DFT (LDA) gives TaVNi₆ (No. 65) a density of states within about 0.2 eV of the Fermi level of 0.556 states/eV per atom.